Q: What does PW91 give for orthorhombic Pb3STe2 (Cmmm, orthorhombic) (remark: doubtful: it includes the strain energy of another functional's geometry)?
A: The total-energy difference E − E(ordered I4/mmm) is 14.84 meV/atom.

Q: What does GFN1-xTB (tight binding) give for orthorhombic Co2NiSi6 (Cmmm, orthorhombic)?
A: The total-energy difference E − E(ordered I4/mmm) is -2.115 meV/atom.

Task: estimate the r2SCAN result for orthorhombic Al6Cu2Ru (Cmcm, orthorhombic) (remark: doubtful: it includes the strain energy of another functional's geometry).
Answer: total-energy difference E − E(ordered I4/mmm) -2.753 meV/atom

Task: estimate the r2SCAN result for orthorhombic Br4Cd2F2Zn (Immm, orthorhombic).
Answer: total-energy difference E − E(ordered I4/mmm) -38.61 meV/atom

Task: estimate the PBE result for orthorhombic AlN4Sc3 (Pmmm, orthorhombic) (remark: doubtful: it includes the strain energy of another functional's geometry).
Answer: total-energy difference E − E(ordered I4/mmm) -16.95 meV/atom

Q: What does WC give for PtPd2 (Cmmm)?
A: The total-energy difference E − E(ordered I4/mmm) is -5.401 meV/atom.

Q: What does PBEsol0 give for monoclinic Pb4S3Se (P2/c, monoclinic) (remark: doubtful: it includes the strain energy of another functional's geometry)?
A: The total-energy difference E − E(ordered I4/mmm) is -3.382 meV/atom.

Task: estimate the PET-OMAD-S (machine-learned potential) result for Hf2NbN3 (Cmmm).
Answer: total-energy difference E − E(ordered I4/mmm) 5.369 meV/atom